Computed values

Sr4Cu in Pm-3m / r2SCAN meta-GGA / reflectance (λ = 450 nm): 44 % / reflectance (λ = 550 nm): 71 % / reflectance (λ = 633 nm): 69 % / reflectance (λ = 650 nm): 69 %
Sc2HfRh3 in Cmmm / r2SCAN meta-GGA / reflectance (λ = 450 nm): 31 % / reflectance (λ = 550 nm): 38 % / reflectance (λ = 633 nm): 50 % / reflectance (λ = 650 nm): 52 %
ZrCo6Ge6 in P6/mmm / r2SCAN meta-GGA / reflectance (λ = 450 nm): 47 % / reflectance (λ = 550 nm): 46 % / reflectance (λ = 633 nm): 46 % / reflectance (λ = 650 nm): 45 %
Ba2NiO4 in I4/mmm / r²SCAN+U / reflectance (λ = 450 nm): 17 % / reflectance (λ = 550 nm): 22 % / reflectance (λ = 633 nm): 24 % / reflectance (λ = 650 nm): 24 %
BaZnIn3 in I-4m2 / r2SCAN meta-GGA / reflectance (λ = 450 nm): 60 % / reflectance (λ = 550 nm): 58 % / reflectance (λ = 633 nm): 57 % / reflectance (λ = 650 nm): 58 %
MAX-phase V2GaN / r2SCAN meta-GGA / reflectance (λ = 450 nm): 49 % / reflectance (λ = 550 nm): 51 % / reflectance (λ = 633 nm): 51 % / reflectance (λ = 650 nm): 52 %
SrCuSi in P-6m2 / r2SCAN meta-GGA / reflectance (λ = 450 nm): 59 % / reflectance (λ = 550 nm): 68 % / reflectance (λ = 633 nm): 67 % / reflectance (λ = 650 nm): 66 %
Ta3MoGa2C2 in P3m1 / r2SCAN meta-GGA / reflectance (λ = 450 nm): 47 % / reflectance (λ = 550 nm): 46 % / reflectance (λ = 633 nm): 47 % / reflectance (λ = 650 nm): 48 %
Pd3InP in P1 / r2SCAN meta-GGA / reflectance (λ = 450 nm): 48 % / reflectance (λ = 550 nm): 52 % / reflectance (λ = 633 nm): 55 % / reflectance (λ = 650 nm): 56 %
Zr2TiAgN in P4/mmm / r2SCAN meta-GGA / reflectance (λ = 450 nm): 53 % / reflectance (λ = 550 nm): 49 % / reflectance (λ = 633 nm): 52 % / reflectance (λ = 650 nm): 51 %
Nb5V2Mo5 in C2/m / r2SCAN meta-GGA / reflectance (λ = 450 nm): 60 % / reflectance (λ = 550 nm): 61 % / reflectance (λ = 633 nm): 61 % / reflectance (λ = 650 nm): 62 %
ordered Hf1.5Zr0.5Pt in P4mm / r2SCAN meta-GGA / reflectance (λ = 450 nm): 54 % / reflectance (λ = 550 nm): 60 % / reflectance (λ = 633 nm): 59 % / reflectance (λ = 650 nm): 58 %
TiTaSn4 in I4/mcm / r2SCAN meta-GGA / reflectance (λ = 450 nm): 49 % / reflectance (λ = 550 nm): 48 % / reflectance (λ = 633 nm): 51 % / reflectance (λ = 650 nm): 51 %
Ti3In in I4/mmm / r2SCAN meta-GGA / reflectance (λ = 450 nm): 53 % / reflectance (λ = 550 nm): 55 % / reflectance (λ = 633 nm): 57 % / reflectance (λ = 650 nm): 58 %
Ta4NbGeB2 in I4/mcm / r2SCAN meta-GGA / reflectance (λ = 450 nm): 48 % / reflectance (λ = 550 nm): 49 % / reflectance (λ = 633 nm): 53 % / reflectance (λ = 650 nm): 53 %
MnFeCo2 in P4/mmm / r2SCAN meta-GGA / reflectance (λ = 450 nm): 55 % / reflectance (λ = 550 nm): 53 % / reflectance (λ = 633 nm): 54 % / reflectance (λ = 650 nm): 54 %